{"formula": "KTa2RuTe3", "sg": "#11", "case": "start: r²SCAN", "xc": "G₀W₀@r2SCAN", "quasiparticle renormalization factor Z at E_F from G₀W₀ on top of r²SCAN": 0.65, "reduction in band dispersion at E_F by G₀W₀ corrections to r²SCAN [%]": -13, "G0W0 occupied bandwidth (r2SCAN starting point) [eV]": 6.79}
{"formula": "Zr2CN", "sg": "R-3m", "case": "start: r²SCAN", "xc": "G₀W₀@r2SCAN", "quasiparticle renormalization factor Z at E_F from G₀W₀ on top of r²SCAN": 0.74, "reduction in band dispersion at E_F by G₀W₀ corrections to r²SCAN [%]": -4, "G0W0 occupied bandwidth (r2SCAN starting point) [eV]": 6.99}
{"formula": "SrOs2Si2", "sg": "#139", "case": "start: r²SCAN", "xc": "G₀W₀@r2SCAN", "quasiparticle renormalization factor Z at E_F from G₀W₀ on top of r²SCAN": 0.69, "reduction in band dispersion at E_F by G₀W₀ corrections to r²SCAN [%]": 6, "G0W0 occupied bandwidth (r2SCAN starting point) [eV]": 6.23}
{"formula": "ZnSc15N16", "sg": "Im-3m", "case": "start: r²SCAN", "xc": "G₀W₀@r2SCAN", "quasiparticle renormalization factor Z at E_F from G₀W₀ on top of r²SCAN": 0.66, "reduction in band dispersion at E_F by G₀W₀ corrections to r²SCAN [%]": -2, "G0W0 occupied bandwidth (r2SCAN starting point) [eV]": 5.43}
{"formula": "MgAl4Ti5N10", "sg": "#156", "case": "start: r²SCAN", "xc": "G₀W₀@r2SCAN", "quasiparticle renormalization factor Z at E_F from G₀W₀ on top of r²SCAN": 0.65, "reduction in band dispersion at E_F by G₀W₀ corrections to r²SCAN [%]": 0.00, "G0W0 occupied bandwidth (r2SCAN starting point) [eV]": 10.08}